Calculated properties

CsGeH3 (space group Pnma) | hybrid DFT (HSE06) | calculated smallest valence-to-conduction band separation at the same k-point: 3.41 eV | calculated band gap with SOC: 3.41 eV
Li5NiF8 (space group Cmmm) | r²SCAN+U | mean Bader atomic volume of lithium: 2.9 Å^3 | mean Bader atomic volume of nickel: 6.9 Å^3 | mean Bader atomic volume of fluorine: 14.0 Å^3
Al₂Zn₂Ti₃ (space group Cmmm, orthorhombic) | DFT (r2SCAN) | plasma frequency: 2.36 eV | Fermi velocity vF (rms): 2.55 ×10⁵ m/s | ρλ: 24.4 ×10⁻¹⁶ Ω m² | smallest intraband plasma frequency: 1.41 eV | largest principal value of ωp: 3.15 eV | resistivity scaling figure of merit ρλ for the best axis: 14.6 ×10⁻¹⁶ Ω m²
CrCaCs₂I₆ (space group C2/m, monoclinic) | r²SCAN+U+rVV10 | CBM effective mass: 3.10 m_e